Computed values

HSE06 gives substitutional tungsten in C (Fd3̄m) (net spin 0 μB at charge -2 and 1 μB at charge -3) (remark: an unsure charge correction; such values missed their lab check) a relaxation energy (charge -2, from the geometry of charge -3) of 0.37 eV, a Huang Rhys factor (charge -2, from the geometry of charge -3) of 11, an effective phonon energy (charge -2, along the -2/-3 configuration coordinate) of 35 meV, a relaxation energy (charge -3, from the geometry of charge -2) of 0.52 eV, a Huang Rhys factor (charge -3, from the geometry of charge -2) of 17 and an effective phonon energy (charge -3, along the -2/-3 configuration coordinate) of 31 meV.
PBEsol ΔSCF on r²SCAN+rVV10 geometries gives a Ta atom (in C12H29N3Ta; bonded to 3 N, and to 3 O of the surface) of the adsorbed product of the step O-H* + Ta(NtBu)(NEt2)3 → O-Ta(NtBu)(NEt2)2* + HNEt2 on hydroxylated monoclinic ZrO2(001), with 7.5 bridging OH per nm² (coverage 0.93 per nm²) (remark: its lab check passed, but had no case like this; its calibration, in a metal, may not carry over; the product may have lower forms; less sure for a transition metal in a compound) a core-level Ta 4f7/2 binding energy (from the vacuum level of the adsorbate-free surface, calibrated to one measured line) of 28.73 eV.
r²SCAN+rVV10//rev-vdW-DF2 predicts that CH₄* → CH₃* + H* on η2-CuAl(001) (Al/Cu-terminated, axis convention b < c < a) (remark: not checked against measurements) has a reaction energy (each species adsorbed separately) of -0.02 eV.
ωB97X-D3(BJ) gives the first-order saddle point along the gas-phase abstraction path from ScBr₃ + CH₃ to ScBr₂ + CH₃Br (doublet path) a Sc-Br distance (breaking bond) of 2.45 Å, a Sc-Br Mayer bond order (breaking bond) of 0.97, a C-Br distance (forming bond) of 2.26 Å and a C-Br Mayer bond order (forming bond) of 0.52.
r2SCAN predicts that a free-standing 0.65 nm thick (11-20) film of MoP (P-6m2) (4 atomic layers, with 5.6 O atoms/nm² adsorbed in an ordered layer on the top face) (remark: this method missed its lab check on elements' work functions; magnetic here, unlike the bulk, perhaps spuriously) has a work function (mean of the top and bottom faces) of 5.39 eV.
r²SCAN ΔSCF on r²SCAN+rVV10 geometries gives a Si atom (bonded to 3 H and N, and to 2 Cu of the surface) of intact adsorbed SiH3(NEt2) on clean Cu(111) surface (coverage 1.14 per nm²) (remark: its lab check passed, but had no case like this) a core-level Si 2p3/2 binding energy (from the Fermi level, calibrated to one measured line) of 100.58 eV.
r2SCAN gives Sn segregated at the Σ9 (114)[11̄0] symmetric tilt grain boundary in fcc Rh (one solute atom per 1.23 nm²) (remark: not checked against measurements; the host has moments that may be an artifact; the fracture surfaces are metastable) a free-surface segregation energy from a substitutional site in bulk Rh (negative if bound) (solute at its most stable site on either fracture surface) of -1.83 eV.
r2SCAN gives polar orthorhombic (Pca21) Hf0.5Zr0.5O2 with Ho on 6.25% of the cation sites and compensating vacancies on 1.56% of the O sites (stress-free, one quasi-random Hf15Zr15Ho2O63 cell, uniform polarization reversal with the polar and spacer layers swapping roles) (remark: the same calculation in r2SCAN+rVV10 missed its lab check; real films switch at far lower fields) an intrinsic coercive field from the path's steepest slope (forward) of 10.7 MV/cm and an intrinsic coercive field from the path's steepest slope (backward) of 8.9 MV/cm.